| compound | symmetry | case | theory | remark | result |
|---|---|---|---|---|---|
| TiN | Fm-3m | Zn on N's site | RPBE on r²SCAN geometries | not checked against measurements | solution energy of Zn relative to bulk Zn and N2 6.40 eV |
| isolated neutral Ne–Rb atom pair | - | lowest electronic state found, classical scattering, repulsive part of the potential, vs. center-of-mass energy | scalar-relativistic LDA | not checked against measurements | elastic momentum-transfer cross section Q_m at 100 eV 3.08 Å²; elastic momentum-transfer cross section Q_m at 300 eV 1.76 Å²; elastic momentum-transfer cross section Q_m at 1000 eV 0.866 Å²; elastic momentum-transfer cross section Q_m at 3000 eV 0.389 Å² |
| adsorbate-free Mo(110) | - | Cl atom (bonded to Ti, and to 3 Mo of the surface; one of 2 alike) of intact adsorbed TiCl4, coverage = 0.89/nm2 | PBEsol ΔSCF on r²SCAN+rVV10 geometries | not checked against measurements; partly dissociated, with a bond stretched by over 18%; at best metastable, as a reacted form is lower | ΔBE(Cl 2p3/2) vs. Cl bonded to Ti in TiCl4(g) (adsorbate-free surface work function Φ added) -1.67 eV |
| gas-phase reaction TaCl4(NMe2) → TaCl3(NMe2) + Cl | - | - | a collision-limit estimate on CCSD(T)//PBE0-D3(BJ) | not checked against measurements | log10 of the upper-bound first-order rate constant (s⁻¹) in the high-pressure limit at 200 °C -22.9; log10 of the upper-bound first-order rate constant (s⁻¹) in the high-pressure limit at 300 °C -16.0; log10 of the upper-bound first-order rate constant (s⁻¹) in the high-pressure limit at 400 °C -11.2 |
| H2O* dissociation to OH* + H* on the RhAl(110) surface exposing both Al and Rh | - | - | harmonic transition-state theory on rev-vdW-DF2 | this method missed its lab check on barriers | log10 k_fwd (s⁻¹) at 200 °C 8.5; log10 k_fwd (s⁻¹) at 300 °C 9.1; log10 k_fwd (s⁻¹) at 400 °C 9.6; common logarithm of the rate constant of the back reaction in s⁻¹ per site, at 300 °C and unit coverages 3.3; log₁₀ of the surface reaction probability per collision from the gas phase at 300 °C -1.7 |
| single Pt atom adsorbed on monolayer MoS2 | - | - | transition-state theory on rev-vdW-DF2 with r²SCAN+rVV10's prefactor | the same calculation in r2SCAN+rVV10 missed its lab check on barriers | adatom hop rate per path along the easy diffusion direction at 25 °C 430 s⁻¹; adatom hop rate per path along the easy diffusion direction at 100 °C 43000 s⁻¹; adatom hop rate per path along the easy diffusion direction at 250 °C 8.1e+06 s⁻¹; adatom hop rate per path along the easy diffusion direction at 400 °C 1.5e+08 s⁻¹ |
| h-BN | P63/mmc | vacancy of N next to interstitial H, at the measured lattice, charge +1, spin 1/2, about Cs symmetry | HSE | this charge is never the stable one | summed spin population Σρ(B) 0.74 electrons; summed spin population Σρ(H) 0.13 electrons; summed spin population Σρ(N) 0.13 electrons |
| reaction Ta(HN(CH3)2)(N(CH3)2)4N* → Ta(N(CH3)2)4N* + HN(CH3)2* on N-terminated ε-TaN(10-11) | - | - | rev-vdW-DF2 | this method missed its lab check | E_a from the adsorbed reactant 0.15 eV |
| beta-silicon nitride | - | vacancy-O pair (VSi–ON), Cs geometry, charge q = -3 | RPBE at r²SCAN's lattice | further local modes may be missing | interatomic distance d_O–Si from the defect O, averaged over 2 adjacent Si atoms 1.634 Å |
| gaseous Bi(SiH3) | - | name: (silyl)bismuth | B2GP-PLYP-D3(BJ)//ωB97X-D3(BJ) | the singlet is spin-contaminated, so the true gap is probably about twice this | S–T gap E_singlet − E_triplet (without ZPVE) 0.30 eV |
| gaseous TaCl5(C2H4) | - | name: pentachloro(ethylene)tantalum | B2GP-PLYP-D3(BJ)//ωB97X-D3(BJ) | not checked against measurements | vertical ionization potential 10.70 eV; first adiabatic ionization energy (cation relaxes to a rearranged structure) 9.35 eV; vertical electron affinity 2.13 eV; adiabatic electron affinity (AEA) 2.61 eV; VDE (anion) 3.22 eV |
| monoclinic hafnium oxide | - | N-N pair (NO–NO), charge -1, spin 1/2, on the O site with 4 Hf at a mean 2.20 Å and the O site with 4 Hf at a mean 2.20 Å, about Ci symmetry, nucleus: O with 3 Hf at 2.03 to 2.11 Å, 2.94 Å from the atom with the most spin, mean of 2 alike | HSE | this charge is never the stable one | ¹⁷O isotropic hyperfine coupling constant -2.72 MHz; electron–nuclear dipolar coupling constant T for ¹⁷O (A∥ = A_iso + 2T) -1.12 MHz; nuclear quadrupole coupling constant of ¹⁷O -0.75 MHz; asymmetry parameter η 0.74; net unpaired spin inside the atomic Voronoi polyhedron 0.005 electrons; integrated p spin density inside the atomic PAW sphere 0.005 electrons |